Computed values

P4/nmm ThOS(001) on Fm-3m CaS(100) by r2SCAN+rVV10 -> work of separation 1.07 J/m², shortest distance across 2.68 Å, interface dipole 1.38 eV
β-aluminum arsenate by DD-RSH-CAM with spin-orbit coupling -> computed band gap 9.6 eV
orthorhombic NbB(010)/orthorhombic Ca2SnO4(010) junction, lattice match 4 by r2SCAN+rVV10 -> shortest distance across 1.94 Å, interface dipole -0.237 eV
rock-salt MgO(100)/hexagonal CuAlO2(10-10) interface by r2SCAN+rVV10 with HSE06 band edges -> valence offset (film less substrate) -0.120 eV, conduction offset (film less substrate) 3.07 eV
film of fcc Al(100) on tetragonal LaCuOS(001) by r2SCAN+rVV10 with HSE06 band edges (remark: this method failed a lab check: a barrier's change between two metals on one substrate) -> electron barrier 1.85 eV, hole barrier 1.01 eV
Fm-3m NaBr(100) on R3c BaB2O4(11-20) by r2SCAN+rVV10 with HSE06 band edges -> valence offset (film less substrate) 0.831 eV, conduction offset (film less substrate) -0.556 eV
SiC(110) [F-43m]/monoclinic Cu2GeS3(010) junction, lattice match 2 by r2SCAN+rVV10 -> work of separation 2.04 J/m², shortest distance across 1.80 Å, interface dipole -0.146 eV
hexagonal Mg(0001)/orthorhombic Ir3Si4(100) junction by r2SCAN+rVV10 -> work of separation 2.27 J/m², shortest distance across 2.67 Å, contact potential -0.821 eV
La8RhGe5 (space group I-4) by r²SCAN (remark: the magnetic order is undecided) -> net magnetic moment 0.0 μB/atom
Co2Sn3S3 (space group R-3) by r²SCAN -> volume 19 Å³/atom
Ga0.25In0.75As/In0.5Ga0.5As0.5625Sb0.4375 heterostructure, (001) orientation, at the in-plane lattice constant of In0.5Al0.5As by HSE06 + SOC -> electron barrier from the first layer into the second 0.349 eV, hole barrier from the first layer into the second -0.447 eV, computed first layer's gap 0.450 eV, computed second layer's gap 0.352 eV
I41/amd Sn(110) on Fm-3m Rh(111), fit 4 by r2SCAN+rVV10 -> work of separation 3.22 J/m², shortest distance across 2.56 Å, contact potential -0.672 eV